Crystal & Space group & System & Method & Remark & Result \\
\hline
SrZr7Ta8C16 & P-1 & - & r²SCAN & - & calculated band gap 0.00 eV \\
B2 IrY & Pm$\bar{3}$m & - & revTPSS & - & theoretical density 11.92 g/cm³; D(E$_F$) 0.43 per eV per atom \\
YCoO3 & Pnma & (121) surface, no spin & r²SCAN+rVV10 & - & IP 5.63 eV \\
Ti2Ge & Pnma & (110) surface & r²SCAN & - & vacuum work function 3.87 eV \\
Au$_2$NaRb$_2$ & Immm & - & r²SCAN & with spin-orbit coupling & decomposition energy (negative if stable) 52 meV per atom \\
AsSSi & P$\bar{1}$ & - & optB86b-vdW & - & theoretical density 3.25 g/cm³; decomposition energy (negative if stable) 58 meV per atom \\
TiGeSb & P4/nmm & - & r²SCAN & - & elongation of the equilibrium crystal habit 1; flatness of the minimum-surface-energy crystal shape 1.25; proportion of the equilibrium particle surface occupied by the dominant facet type 35.9 %; surface energy weighted by Wulff facet area fractions 1.10 J/m^2; energy of formation of a 5 nm nanocrystal -0.281 eV atom⁻¹; sphericity Ψ of the equilibrium particle shape 0.95 \\
ScHf4C3N2 & R-3m & - & r²SCAN & - & magnetic moment 0.00 μB/atom \\